{"compound": "MgSr8", "space_group": "I4/mmm, no. 139", "method": "DFT-r2SCAN", "energy of formation [eV per atom]": 0.02}
{"compound": "FeMgCuLaO6", "space_group": "Pc, no. 7", "method": "r2SCAN+U", "energy of formation [eV per atom]": -2.09}
{"compound": "Rb3(SeO4)F", "space_group": "P-43m", "method": "DFT-r2SCAN", "energy of formation [eV per atom]": -1.82}
{"compound": "NpCaNa2Cl8", "space_group": "P2/m, no. 10", "method": "r2SCAN+rVV10", "energy of formation [eV per atom]": -2.31}
{"compound": "Fe4MnTa5", "space_group": "P4/mmm, no. 123", "method": "DFT-r2SCAN", "energy of formation [eV per atom]": -0.06}
{"compound": "CuAgSr2S2F2", "space_group": "P-4m2, no. 115", "method": "DFT-r2SCAN", "energy of formation [eV per atom]": -2.25}
{"compound": "C26H34N4", "space_group": "P-1", "method": "r2SCAN+rVV10", "energy of formation [eV per atom]": -0.06}
{"compound": "Zn2HgRb2Se4", "space_group": "C2/m, no. 12", "method": "r2SCAN+rVV10", "energy of formation [eV per atom]": -0.92}